Simulation summary

Co1 Ni2 Sc4 (space group R-3m, #166) by DFT-r2SCAN -> largest atomic moment 0.98 μB, magnetisation 0.00 T, size of the spin polarisation at Fermi level 0.00 %, lead of parallel spins over the best other order -5 meV per magnetic atom
Sr2Ga (space group C2/m) by DFT-r2SCAN -> resistivity at 300 K of a square wire 8 nm wide in r2SCAN, with any correction for spin-orbit coupling 79.6 μΩ cm, Drude lifetime of the electrons at 300 K 14.9 fs, phonon-limited resistivity at 77 K by Ziman's formula in r2SCAN, with any correction for spin-orbit coupling 15.74 μΩ cm, plasma energy in r2SCAN 2.12 eV, rise of the phonon-limited resistivity with temperature at 300 K in r2SCAN, with any correction for spin-orbit coupling 0.342 % per K, ratio of the highest to the lowest resistivity by direction in r2SCAN, with any correction for spin-orbit coupling 2.32
Ca3GaN3 (space group P63/m) by DFT-HSE06 -> energy of formation -0.77 eV per atom
K1 Na2 (space group P63/mmc, #194) by phonons alone in r2SCAN, at 300 K -> mean free path of electrons at 300 K in r2SCAN 22.9 nm
In1 P1 Pd5 (space group P4/mmm, #123) by r2SCAN with the coupling to phonons -> Sommerfeld coefficient γ in r2SCAN 2.78 mJ/(mol K²)
Ga2SiTe (space group I-42d), (102) surface by DFT-r2SCAN -> surface energy 0.73 J/m²
Lu6 Zn23 (space group Fm-3m, #225) by r2SCAN, for the best-conducting or the mean polarisation (remark: above a zero of ε1 at 0.73 eV that is too damped to count) -> energy of the lowest plasmon for the best-conducting or the mean polarisation 13.44 eV
Mg4ZnSe5 (space group Cmc21), temperature: 300 by Boltzmann equation in r2SCAN+rVV10 -> mean lattice thermal conductivity at 300 K by the Boltzmann equation in r2SCAN 11.31 W/(m K), lattice thermal conductivity in its worst direction at 300 K by the Boltzmann equation in r2SCAN 9.86 W/(m K), ratio of the best direction's lattice thermal conductivity to the worst's at 300 K by the Boltzmann equation in r2SCAN 1.32, mean width of the phonons, as a share of their frequency, at 300 K by the Boltzmann equation in r2SCAN 0.80 %, share of the lattice thermal conductivity that is tunnelling between modes at 300 K by the Boltzmann equation in r2SCAN 2.15 %